DFT results

Pt7Pd in Fm-3m, #225, +2.25% (001) biaxial strain | r²SCAN | atomic volume: 15 Å3/atom
YLuSi2 in Amm2 | GGA-PBEsol | atomic volume: 20 Å3/atom
SrMgBi4O8 in Cm, #8 | LDA | computed lowest direct bandgap: 2.035 eV
NbWCN in Pm, #6, -0.5% (001) biaxial strain | LAK | electronic density of states near the Fermi level (within about 0.2 eV): 0.281 states/eV per atom
Ba2IrNiCd4 in Amm2 | SevenNet-l3i5 (machine-learned potential) | lowest Γ-point phonon frequency excluding acoustic modes (imaginary reported as negative): 45.07 cm^-1
Cu3AgIn5 in I-4m2, #119 | vdW-DF2 (remark: doubtful: it includes the strain energy of another functional's geometry) | formation enthalpy: 0.1 eV atom⁻¹
Sr2Cu2HgO2Se2 in I4/mmm, #139 | GAM | formation enthalpy: -0.8 eV atom⁻¹
AuSnSb in P-43m, #215 | optPBE-vdW | atomic volume: 27 Å3/atom
Rb2ZnHgF6 in Fm-3m, #225 | GGA-PBEsol | longitudinal sound velocity vl (polycrystalline): 4.115 km s⁻¹ | transverse elastic wave velocity in the polycrystal: 1.947 km s⁻¹ | Debye temperature from elastic constants: 258.6 K
Co4Pt3Ni in Immm, #71 | r²SCAN-L | electronic density of states near the Fermi level (within about 0.2 eV): 0.892 states/eV per atom | spin polarisation near the Fermi level: -67.71 % | max. atomic spin moment ms: 1.928 μ_B
Y6O3N2 in C2/m, #12 | SevenNet-l3i5 (machine-learned potential) | Voigt–Reuss–Hill shear modulus: 60.45 GPa | polycrystalline Young's modulus (Hill): 157.5 GPa | ν (Hill average): 0.303 | longitudinal sound velocity vl (polycrystalline): 6.096 km s⁻¹ | transverse elastic wave velocity in the polycrystal: 3.242 km s⁻¹ | Debye temperature from elastic constants: 428.0 K
MoCr3Al2C2 in P3m1, #156 | GGA-PBEsol | lowest Γ-point phonon frequency excluding acoustic modes (imaginary reported as negative): 93.25 cm^-1